Simulation summary

gaseous GeMeI3, name: triiodo(methyl)germane / binary-encounter-Bethe (BEB) theory on G0W0 levels//ωB97X-D3(BJ) (remark: this method missed its lab check) / peak total electron-impact ionization cross section: 23.2 Å²
amorphous In-Ga-O with In:Ga = 1:5, O atom (bonded to 2 In and 1 Ga; 2.87 Å from the defect) at interstitial H (charge -1; as H on metal; nearest metals Ga at 1.5 Å, Ga at 2.7 Å, Ga at 2.9 Å, In at 3.2 Å and Ga at 3.3 Å) / LAK on r2SCAN geometries (remark: such values missed their lab check; a learned potential made the glass; usually not the lowest form at this charge; includes a lasting rearrangement of the glass) / quadrupole coupling C_Q of ¹⁷O: 4.36 MHz
oxidative addition reaction Ir(CH2CHCH2)(CO)3 + N2H4 → Ir(CH2CHCH2)(NH2)2(CO)3 in the gas phase / PBE0-D3(BJ)//ωB97X-D3(BJ) (remark: the same calculation in ωB97M-V missed its lab check on transition metals' reaction enthalpies) / reaction enthalpy at 298 K: -12.9 kJ/mol
monoclinic gallia, potassium dopant on a gallium site, charge +1, spin 3/2, on the Ga site with 4 O at a mean 1.84 Å, about C1 symmetry, nucleus: O with 2 Ga at 1.87 to 1.94 Å and 1 K at 2.35 Å, 3.84 Å from the atom with the most spin / hybrid DFT (HSE06) (remark: a lower, rearranged state exists) / isotropic ¹⁷O hyperfine coupling a: -24.6 MHz / axial ¹⁷O hyperfine coupling b (A∥ = a + 2b): -38.3 MHz / quadrupole coupling eQVzz/h of ¹⁷O: -12.0 MHz / field-gradient asymmetry η: 0.84 / net spin on the atom (in its Voronoi cell): 0.747 electrons / net s spin on the atom (in its PAW sphere): 0.014 electrons
diamond(100)-(2×1), with one H on each dimer atom, after replacing 1.0 H per nm² by Br, removal of one surface atom as CBr(g), surface area of 1.01 nm² per cell / r2SCAN+rVV10 (remark: not checked against measurements; an upper bound) / removal energy (at the easiest site found, with any ligands taken from the surface): 9.39 eV
Ir(111) (clean surface), ordered monolayer of the thiol C6H5F9S (R-SH → RS* + ½ H2, R = 1H,1H,2H,2H-perfluorohexyl) / optB88-vdW on rev-vdW-DF2 geometries (remark: this kind of calculation missed its lab check) / packing density with the lowest energy per molecule (out of 2.24, 2.62 and 3.14): 2.62 molecules/nm²
hydroxylated (-111) surface of monoclinic HfO2 with 2.3 terminal OH/nm² and 2.3 bridging OH/nm², band of the Hf-O stretch of OH bonded to Hf (one mode per cell) at the reacting site before the step O-H* + SiH3(NSi2H6) → O-SiH3* + disilazane, in-plane cell area of 1.3 nm² / rev-vdW-DF2 (remark: not checked against measurements; less sure, as it couples to atoms that were held) / infrared intensity (per cell, field normal to the surface): 25 km/mol
reaction SiHCl3* → SiHCl2* + Cl* on Si-terminated NbSi2(10-12) precovered with 9.1 Cl per nm², in-plane cell area 1.53 nm² / optB88-vdW//rev-vdW-DF2 (remark: the same calculation in rev-vdW-DF2 missed its lab check on clean surfaces' barriers; the layer has a lower arrangement that the search missed; the surface itself rearranges; counts from the reactant's rearranged layer; the top may be too high, as its layer is in a higher form than the reactant's; the search may have missed a lower arrangement of the layer; may include a further rebuilding of the surface) / energy of the transition state relative to the gas-phase reactant: 1.72 eV